Simulation summary

[GGA-PBE] Hf4ZrCN4 [R3m]: lattice constant a = 3.234 Å, c = 39.56 Å